Simulation summary

At the DFT (PBE) level, OsFe3B4 (Pm) (+1% biaxial strain in the (001) plane) shows a longest Os bond length in the first coordination shell of 2.269 angstrom and a lattice strain perpendicular to the (001) planes of -1.120 %.